formula & symmetry & system & theory & remark & result \\
\hline
fluorite-type nickel disilicide & - & - & AM05 & - & density of electronic states g(E) within roughly 0.4 eV on either side of the Fermi level 0.290 states/eV per atom \\
cubic Ba2P & Fd-3m & - & HSEsol & - & computed energy band gap 0.00 eV \\
Li3SbO4 & P2/c & (110) surface, 7.6 Å film & rSCAN & doubtful: it includes the strain energy of another functional's geometry & surface energy γ 1.70 J m-2 \\
delafossite O2PdRh & - & (10-10) surface, t_film = 5.2 Å & DFT-r2SCAN & - & surface energy γ 1.81 J m-2 \\